Q: What does transition-state theory on HSE06-D3(BJ)//r2SCAN+rVV10 give for the reaction O-H* + HfCl4 → O-HfCl3* + HCl at a full inhibitor layer of (dimethylamino)trimethylsilane (bound by SiMe3(NMe2) + H* → SiC3H9* + C2H7N; 2.8 per nm²), less one molecule per cell, on amorphous SiO2 with 4.1 OH per nm² (1.45 nm² cell, gas at 10 Pa) (remark: not checked against measurements; one patch of a glass that a learned potential made; the slab has a lower form; with estimated vibrations)?
A: The kB T² d ln k/dT for the reaction from the adsorbed state at 250 °C is 0.70 eV, the log10 of the first-order rate constant for reaction of the adsorbed species, in s⁻¹, at 250 °C is 6.4, the log10 of the backward rate constant (s⁻¹) at 250 °C is 10.7, the Arrhenius activation energy of the gaseous product's desorption step, 250 °C is 0.34 eV, the log10(k_des/s⁻¹) of the gaseous product at 250 °C is 12.4 and the log10 of the reaction probability at 250 °C is -1.7.

Task: estimate the transition-state theory on r2SCAN+rVV10 result for the reaction Mo(PhEt)2 → C16H19Mo* + H* (by C-H scission; Mo(PhEt)2 = bis(ethylbenzene)molybdenum) at a full inhibitor layer of (dimethylamino)trimethylsilane (bound by SiMe3(NMe2) → SiC5H14N* + ½ H2; 2.0 per nm²), less one molecule per cell, on bare W(110) surface (1.48 nm² supercell, gas pressure 10 Pa) (remark: not checked against measurements; with estimated vibrations).
Answer: kB T² d ln k/dT for the reaction from the adsorbed state at 250 °C 0.08 eV, base-10 logarithm of the Arrhenius A factor for reaction from the adsorbed precursor state in s⁻¹ at 250 °C 13.1, log10 of the first-order rate constant for reaction of the adsorbed species, in s⁻¹, at 250 °C 12.3 and log10 of the backward rate constant (s⁻¹) at 250 °C 3.3

Q: What does transition-state theory on HSE06-D3(BJ)//r2SCAN+rVV10 give for the reaction [C4H10N]H* + RuO4 → [C4H10N]ORuO2(OH)* at a full inhibitor layer of butylamine (bound by BuNH2 → C4H11N*; 1.7 per nm²), less one molecule per cell, on amorphous Si3N4 surface with 4.3 NH2 nm⁻² and 4.3 NH nm⁻² (1.16 nm² supercell, gas pressure 10 Pa) (remark: not checked against measurements; a higher saddle may lie on the way; a lower path may exist; an unconfirmed saddle; its edge-sharing tetrahedra may be unusually reactive; one patch of a glass that a learned potential made; the adsorbed precursor is ionized, so this holds only at about one per cell; the slab has a lower form; with estimated vibrations)?
A: The kB T² d ln k/dT for the reaction from the adsorbed state at 250 °C is 0.73 eV and the log10 of the first-order rate constant for reaction of the adsorbed species, in s⁻¹, at 250 °C is 4.1.